Within LDA, lead on the strontium site (site 2 of 2) in Sr2GeS4 (P2_1/m) (substitution level 1/8) (remark: doubtful: it includes the strain energy of another functional's geometry) is found to have a ΔE_sub of 3.61 eV.

Within LDA, selenium on the sulfur site (site 1 of 2) in Zr3S2Te4 (P3m1) (doped with 25% selenium) is found to have a mean density of states in a window of roughly ±0.4 eV centred on E_F of 0.354 states/eV per atom.

Within GGA-PBEsol, the Pt4BaB4 (001) surface (I4/m) (7.0 Å slab) (remark: doubtful: this method may have relaxed the cell to another structure than the given one) is found to have a vacuum work function of 4.16 eV.

Within r²SCAN, the GaCuZr (110) surface (F-43m) (8.4 Å slab) is found to have a surface formation energy of 2.09 J m-2.

Ba4SiGeTe8 (Pm) was studied in M06, where its calculated electronic band gap equals 2.08 eV.

Within r2SCAN+SOC, Lu substituting for Sn in Ti3Sn (Pm-3m) (1 in 8) is found to have a ΔE_sub of 2.32 eV.

Within HSE, AgPd4 (Immm) is found to have a mean density of states in a window of roughly ±0.2 eV centred on E_F of 1.017 states/eV per atom.

Within LDA, the AlInBP3 (010) surface (Imm2) (7.4 Å slab) is found to have a vacuum work function of 4.82 eV.

Within SevenNet-l3i5 (machine-learned potential), Ti3SiO (Cmcm) is found to have an enthalpy of formation of -1.51 eV per atom.

Pt substituting for Zn in InGaZnO4 (R3m) (1 in 4) was studied in HSE, where its cell parameter a equals 3.343 Å, its length of lattice vector c equals 25.35 Å, its ⟨d_NN⟩ (dopant site, 4-fold coordination) equals 2.041 Å and its change in average atomic volume equals 1.643 %.

Magnesium on the indium site (next to 6 Cu) in In2CuCo (P6/mmm) (substitution level 1/18) was studied in r²SCAN, where its cell parameter a equals 5.243 Å, its length of lattice vector c equals 8.998 Å, its ⟨d_NN⟩ (dopant site, 6-fold coordination) equals 2.612 Å and its change in average atomic volume equals -0.488 %.

A neutral Ga vacancy (site 4 of 6) in InGa6Sb7 (Cm) (42-atom cell, from the pure elements) was studied in HSE (remark: doubtful: it includes the strain energy of another functional's geometry), where its defect formation energy equals 2.96 eV.